Crystal & Symmetry & System & Theory & Remark & Solute-vacancy binding energy (positive if they attract) [eV] \\
\hline
NiAl & Pm-3m & Rh migration by the vacancy mechanism, on Ni's site, paired with a vacancy of Ni & PBEsol on r2SCAN geometries & not checked against measurements & 0.03 \\